PBE+rVV10L run on W2S3Se (P3m1), neutral W interstitial, under +1% of biaxial strain in the (0001) plane, 24-atom cell, from the pure elements (remark: doubtful: it includes the strain energy of another functional's geometry) finished: energy of formation = 4.30 eV
DFT (PBEsol) run on NaZnAs (No. 129), Zn_i[0], 24-atom supercell, referenced to the pure elements finished: energy of formation = 2.17 eV
r2SCAN meta-GGA run on TiNbO4 (P-421m), neutral Ti-on-Nb antisite, 24-atom cell, from the pure elements (remark: doubtful) finished: energy of formation = -1.72 eV
WC run on SiGe (No. 8), Ge_Si[0] (next to 3 Ge and 1 Si), Ge-rich limit, 32-atom supercell under -2% (11-20) biaxial strain ({110} of the parent cubic lattice) (remark: doubtful: it includes the strain energy of another functional's geometry) finished: energy of formation = 0.11 eV